Computed values

In the lab, NiB (Cmcm) shows a band gap of 0 eV (metallic, no gap). At the SCAN level, NiB in I4_1/amd, No. 141 shows a computed band gap of 0.00 eV.